[HSE06] gallium mononitride (GaN), cadmium substituting for gallium next to boron substituting for gallium, energetically preferred configuration in each charge state (remark: not checked against measurements): acceptor ionization energy (0/-) = 0.64 eV, pressure coefficient of ε(0/-1) − EV = -4 meV/GPa, pressure coefficient of the (0/-1) transition level relative to the conduction band, as depth below the CBM = 42 meV/GPa
[HSE06] B-Ta2O5 (space group C2/c), Hf on Ta's site (remark: spin-orbit coupling matters here, and is left out; less sure for a partly filled d or f shell; the host's gap is unsure): (+/-) thermodynamic transition level above the valence band edge = 0.90 eV, (+/-) thermodynamic transition level below the conduction band edge = 3.85 eV
[HSE06] monoclinic zirconium(IV) oxide (space group P21/c), yttrium substituting for zirconium (remark: the host's gap may be too narrow; not checked against measurements): (+/-) thermodynamic transition level above the valence band edge = 0.91 eV, (+/-) thermodynamic transition level below the conduction band edge = 4.38 eV
[r²SCAN+rVV10 on r²SCAN geometries] interstitial Ni in amorphous Y2Si2O7, most stable site in each amorphous cell, cell-averaged (remark: not checked against measurements; a learned potential made the glass): (3+/2+) thermodynamic transition level above the valence band edge = 0.24 eV, (2+/+) thermodynamic transition level above the valence band edge = 2.35 eV, (+/0) thermodynamic transition level above the valence band edge = 2.98 eV, acceptor ionization energy (0/-) = 3.46 eV
[DD-RSH-CAM] rutile MgF2 (space group P42/mnm), interstitial Fe (remark: a lower state may be missing; less sure for a partly filled d or f shell; the host's gap may be too wide; the guest may have taken a host atom's site; this method missed its lab check): (3+/2+) thermodynamic transition level above the valence band edge = 6.44 eV, (3+/2+) thermodynamic transition level below the conduction band edge = 7.78 eV, (2+/+) thermodynamic transition level above the valence band edge = 10.70 eV, (2+/+) thermodynamic transition level below the conduction band edge = 3.51 eV, (+/-) thermodynamic transition level above the valence band edge = 11.78 eV, (+/-) thermodynamic transition level below the conduction band edge = 2.44 eV
[HISS] ordered Hf0.5Zr0.5O2 (space group Pc), hydrogen interstitial next to magnesium substituting for hafnium, spin magnetic moments of 1 and 0 μB in charge states 0 and -1, respectively, metastable in charge state 0 (remark: one charge is never the lowest (negative U); the host itself traps this carrier about as well; this method missed its lab check): acceptor ionization energy (0/-) = 1.15 eV, (0/-) thermodynamic transition level below the conduction band edge = 5.35 eV
[r²SCAN+rVV10] As substitutional at the Se site of freestanding single-layer 1T-HfSe2 (remark: such values missed their lab check): (+/-) thermodynamic transition level above the valence band edge = -0.03 eV, (+/-) thermodynamic transition level below the conduction band edge = 0.98 eV, ε(+1/-1) vs. vacuum = -5.92 eV
[HSE06] 4H-carborundum, carbon self-interstitial next to sulfur substituting for carbon, h configuration on the C sublattice, M(q = +1) = 1 μ_B, M(q = 0) = 0 μ_B, with the q = +1 state metastable (remark: it has rearranged away from the named sites): (+/0) thermodynamic transition level above the valence band edge = 0.65 eV, donor ionization energy (+/0) = 2.49 eV
[DD-PBE0 on r²SCAN geometries] interstitial Co in amorphous LaAlO3, most stable site in each amorphous cell, cell-averaged (remark: not checked against measurements; a learned potential made the glass): (3+/2+) thermodynamic transition level above the valence band edge = 1.81 eV, (2+/+) thermodynamic transition level above the valence band edge = 4.28 eV, (+/0) thermodynamic transition level above the valence band edge = 4.77 eV
[PBEsol on r²SCAN geometries] interstitial Ir in amorphous GeSe, most stable site in each amorphous cell, cell-averaged (remark: not checked against measurements; a learned potential made the glass): (+/-) thermodynamic transition level above the valence band edge = 0.47 eV
[HSE06] wurtzite beryllium monoxide (space group P63mc), scandium substituting for beryllium (remark: less sure for a partly filled d or f shell; a charge may not be stable; an unsure finite-size correction; the host's gap may be too narrow; this method missed its lab check): (3-/5-) thermodynamic transition level above the valence band edge = 9.49 eV, (3-/5-) thermodynamic transition level below the conduction band edge = 0.07 eV
[r²SCAN with HSE06 band edges] ordered PbZr0.5Ti0.5O3 (space group R3m), rhodium substituting for titanium (remark: less sure for a partly filled d or f shell; the host's gap is unsure): (2+/+) thermodynamic transition level above the valence band edge = 0.64 eV, (2+/+) thermodynamic transition level below the conduction band edge = 3.24 eV, (+/0) thermodynamic transition level above the valence band edge = 0.94 eV, donor ionization energy (+/0) = 2.94 eV, acceptor ionization energy (0/-) = 1.25 eV, (0/-) thermodynamic transition level below the conduction band edge = 2.62 eV
[r2SCAN] θ-aluminum(III) oxide, nitrogen substituting for oxygen, O site with Al coordination number 3 and average bond distance 1.79 Å, supercell moment 0 μB for charge +1, 1 μB for charge 0 (remark: this method missed its lab check): (+/0) thermodynamic transition level above the valence band edge = 0.27 eV, donor ionization energy (+/0) = 5.30 eV
[DD-r²SCAN] indium gallium zinc oxide (InGaZnO4) (space group P2/m), nitrogen substituting for oxygen next to magnesium substituting for zinc, cation-ordered structure, O site coordinated by 2 Ga + 2 Zn, average distance 1.99 Å, total magnetic moment 2 μB for q = +3 and 1 μB for q = +2, metastable configuration for q = +3 (remark: one charge is never the lowest (negative U); the pair isn't bound at some charges): (3+/2+) thermodynamic transition level above the valence band edge = 1.41 eV, (3+/2+) thermodynamic transition level below the conduction band edge = 2.67 eV
[DD-r²SCAN] elemental silicon (Si), boron on a lattice site next to gold on a lattice site, energetically preferred configuration in each charge state (remark: the spin is unsure): (+/0) thermodynamic transition level above the valence band edge = 0.25 eV, pressure coefficient of ε(+1/0) − EV = -6 meV/GPa, pressure coefficient of the (+1/0) transition level relative to the conduction band, as depth below the CBM = -11 meV/GPa
[r2SCAN] zinc-blende AlAs (space group F-43m), Si on Al's site next to Te on As's site, in its lowest form at each charge (remark: the pair may not be bound; not checked against measurements): (2+/0) thermodynamic transition level above the valence band edge = 1.08 eV, pressure coefficient of ε(+2/0) − EV = -2 meV/GPa, pressure coefficient of the (+2/0) transition level relative to the conduction band, as depth below the CBM = -17 meV/GPa
[DD-RSH-CAM + a hydrogenic model with r²SCAN's band mass] argutite (germanium(IV) oxide), gold interstitial (remark: a lower state may be missing; spin-orbit coupling matters here, and is left out; not converged with the cell's size; less sure for a partly filled d or f shell; the host's gap may be too wide; this method missed its lab check): (+/0) thermodynamic transition level above the valence band edge = 5.17 eV, donor ionization energy (+/0) = 0.02 eV
[G0W0@r²SCAN + r²SCAN relaxation energies] rhombohedral barium metatitanate (space group R3m), phosphorus interstitial (remark: a lower state may be missing; an unsure finite-size correction; the host's gap is unsure; not converged with the cell's size; not checked against measurements): (5+/3+) thermodynamic transition level above the valence band edge = 1.39 eV
[DD-r²SCAN] bixbyite diindium trioxide (space group Ia-3), nitrogen substituting for oxygen next to gallium substituting for indium, energetically preferred configuration in each charge state (remark: its two charges lie on unlike sites or axes; not checked against measurements): acceptor ionization energy (0/-) = 2.70 eV, pressure coefficient of ε(0/-1) − EV = 4 meV/GPa, pressure coefficient of the (0/-1) transition level relative to the conduction band, as depth below the CBM = 31 meV/GPa
[G0W0@r²SCAN + r²SCAN relaxation energies] ScAl7N8 (space group Cm), Nb on Al's site, an ordered alloy, on the 2a site with 4 N neighbours at a mean 1.91 Å (remark: less sure for a partly filled d or f shell; a charge may not be stable; the host's gap may be too narrow; not converged with the cell's size; not checked against measurements): (-/2-) thermodynamic transition level above the valence band edge = 5.70 eV
[HSE06] quartz (silicon(IV) oxide) (space group P3221), aluminum substituting for silicon next to aluminum substituting for silicon, energetically preferred configuration in each charge state (remark: not checked against measurements): acceptor ionization energy (0/-) = 1.15 eV, pressure coefficient of ε(0/-1) − EV = -39 meV/GPa, pressure coefficient of the (0/-1) transition level relative to the conduction band, as depth below the CBM = 144 meV/GPa
[r²SCAN with HSE06 band edges] Aurivillius-phase SrBi2Ta2O9 (space group Cmc21), Sc on Ta's site (remark: less sure for a partly filled d or f shell; the host's gap is unsure): (0/2-) thermodynamic transition level above the valence band edge = 0.92 eV, (0/2-) thermodynamic transition level below the conduction band edge = 2.85 eV
[r2SCAN] zincblende boron nitride, hydrogen interstitial, spin magnetic moments of 1 and 0 μB in charge states 0 and -1, respectively, metastable in charge state 0 (remark: this method missed its lab check): acceptor ionization energy (0/-) = 3.17 eV, (0/-) thermodynamic transition level below the conduction band edge = 1.83 eV
[DD-RSH-CAM] ordered Mg0.75Cd0.25Te (space group P-43m), beryllium substituting for cadmium, ordered alloy (remark: spin-orbit coupling matters here, and is left out; a charge may not be stable): (2+/0) thermodynamic transition level above the valence band edge = 0.13 eV, (2+/0) thermodynamic transition level below the conduction band edge = 3.22 eV
[HSE06] Al7BN8 (space group Cm), chlorine interstitial, ordered alloy (remark: a lower state may be missing; a charge may not be stable; the carriers may be the host's own; the host's gap may be too narrow; this method missed its lab check): (-/3-) thermodynamic transition level above the valence band edge = 4.93 eV, (-/3-) thermodynamic transition level below the conduction band edge = 0.11 eV
[r2SCAN] substitutional N at the O site in a-InGaZnO with In:Ga:Zn = 2:2:1, site average (remark: a learned potential made the glass; not checked against measurements, and a related check on crystals missed; a single hole may be bound too weakly): (+/0) thermodynamic transition level above the valence band edge = 0.57 eV
[HSE06] cubic scandium sesquioxide (space group Ia-3), rhodium substituting for scandium, lattice site of multiplicity 8 and Wyckoff letter a, bonded to 6 O, bond lengths averaging 2.12 Å (remark: less sure for a partly filled d or f shell; the host's gap may be too narrow): (-/2-) thermodynamic transition level above the valence band edge = 4.41 eV, (-/2-) thermodynamic transition level below the conduction band edge = 1.30 eV
[r²SCAN+rVV10 with HSE06 band edges] orthorhombic diantimony triselenide, tungsten interstitial (remark: a lower state may be missing; the guest may have taken a host atom's site; spin-orbit coupling matters here, and is left out; less sure for a partly filled d or f shell; a charge may not be stable): (3+/2+) thermodynamic transition level above the valence band edge = 0.74 eV, (3+/2+) thermodynamic transition level below the conduction band edge = 0.67 eV
[DD-r²SCAN] ferroelectric orthorhombic hafnium(IV) oxide, magnesium substituting for hafnium next to fluorine substituting for oxygen, energetically preferred configuration in each charge state (remark: not checked against measurements): (-/3-) thermodynamic transition level above the valence band edge = 6.30 eV, pressure coefficient of ε(-1/-3) − EV = 18 meV/GPa, pressure coefficient of the (-1/-3) transition level relative to the conduction band, as depth below the CBM = -7 meV/GPa
[r²SCAN+rVV10 with HSE06 band edges] ordered GeSe0.25S0.75 (space group P-1), antimony substituting for germanium, ordered alloy, Wyckoff position 2i, coordinated by 3 S at an average distance of 2.44 Å (remark: this method missed its lab check): (+/-) thermodynamic transition level above the valence band edge = 1.18 eV, (+/-) thermodynamic transition level below the conduction band edge = 0.44 eV
[HSE06] F_Se in a puckered GeSe single layer without substrate (remark: the same atoms are lower as another defect; such values missed their lab check): acceptor ionization energy (0/-) = 0.88 eV, (0/-) thermodynamic transition level below the conduction band edge = 1.03 eV, ε(0/-1) vs. vacuum = -4.23 eV
[HISS] diamond (carbon), divacancy (V2), overall spin moment 1 μB when the defect charge is -1, 0 μB when it is -2 (remark: the spin is unsure; may be a broken-symmetry spin state; this method missed its lab check): (-/2-) thermodynamic transition level above the valence band edge = 3.52 eV, (-/2-) thermodynamic transition level below the conduction band edge = 2.50 eV